DFT results

Task: estimate the PET-MAD-S 1.6 (machine-learned potential) result for ScInN2 [R-3m] (remark: without LO-TO splitting).
Answer: highest phonon wavenumber at q = 0 (without LO–TO splitting) 607 1/cm